DFT results

We ran r2SCAN on TaZrW2C4 in P2/m and found that its density is 12.88 g cm⁻³, its average nearest-neighbor distance is 2.205 Å, its a-axis lattice constant is 5.439 Å, its b is 3.159 Å, its cell parameter along the c axis is 5.478 Å and its lattice parameter β (conventional cell) is 109.5 degrees.
When PdTa2Te5Se in Cm is calculated with r2SCAN+rVV10, the density is 8.146 g cm⁻³, the average nearest-neighbor distance is 2.666 Å, the a-axis lattice constant is 13.66 Å, the b is 3.561 Å, the cell parameter along the c axis is 11.21 Å and the lattice parameter β (conventional cell) is 117.6 degrees.
When V6RhGa in Pm-3 (ε_biax = -1.5% in the (110) plane) is calculated with r2SCAN, the density is 7.527 g cm⁻³, the average nearest-neighbor distance is 2.411 Å, the shortest Ga–neighbor distance in the first coordination shell is 2.632 Å, the longest Ga bond length in the first coordination shell is 2.678 Å and the lattice strain perpendicular to the (110) planes is 1.373 %.
We ran r2SCAN+D3(BJ) on WMoS2Se2 in P3m1 and found that its density is 7.263 g cm⁻³, its average nearest-neighbor distance is 2.447 Å, its a-axis lattice constant is 3.233 Å, its cell parameter along the c axis is 12.67 Å and its ⟨d⟩ from the Mo site to its 6 NNs is 2.464 Å.
When cubic antiperovskite Ba3SnO (under uniaxial strain of +1.5% in the [001] direction) is calculated with r2SCAN, the density is 5.516 g cm⁻³, the average nearest-neighbor distance is 2.959 Å, the shortest Ba–neighbor distance in the first coordination shell is 2.724 Å, the longest Ba bond length in the first coordination shell is 2.773 Å and the mean transverse strain ε_trans is -0.329 %.
We ran r2SCAN on HfPdPb in Pnma and found that its density is 12.91 g cm⁻³, its average nearest-neighbor distance is 2.739 Å, its a-axis lattice constant is 6.994 Å, its b is 3.982 Å, its cell parameter along the c axis is 9.093 Å and its ⟨d⟩ from the Pd site to its 9 NNs is 2.938 Å.
We ran HSE06 on CuCAsS in R3m and found that its density is 3.519 g cm⁻³, its average nearest-neighbor distance is 1.831 Å, its a-axis lattice constant is 3.982 Å, its cell parameter along the c axis is 18.82 Å and its mean radius of the first coordination shell around the arsenic site is 1.653 Å.
When HfZr3Zn2Al6 in R3m is calculated with r2SCAN, the density is 6.019 g cm⁻³, the average nearest-neighbor distance is 2.760 Å, the a-axis lattice constant is 5.291 Å, the cell parameter along the c axis is 25.42 Å and the ⟨d⟩ from the Zr site to its 16 NNs is 3.118 Å.
We ran r2SCAN on TaZnAl2 in I-4m2 and found that its density is 8.059 g cm⁻³, its average nearest-neighbor distance is 2.663 Å, its a-axis lattice constant is 3.766 Å, its cell parameter along the c axis is 8.727 Å and its d_min(Zn–any atom) is 2.663 Å.
When Pd3Sn in Fm-3m is calculated with PBEsol, the density is 11.54 g cm⁻³, the average nearest-neighbor distance is 2.736 Å, the a-axis lattice constant is 6.318 Å and the ⟨d⟩ from the Pd site to its 8 NNs is 2.736 Å.
We ran r2SCAN on Cd2Hg2SeTe3 in Ima2 and found that its density is 6.663 g cm⁻³, its average nearest-neighbor distance is 2.757 Å, its a-axis lattice constant is 9.161 Å, its b is 9.152 Å and its cell parameter along the c axis is 12.93 Å.
When Ti7Ru in I4/mmm is calculated with r2SCAN, the density is 5.516 g cm⁻³, the average nearest-neighbor distance is 2.719 Å, the a-axis lattice constant is 4.501 Å, the cell parameter along the c axis is 12.96 Å and the mean radius of the first coordination shell around the titanium site is 2.862 Å.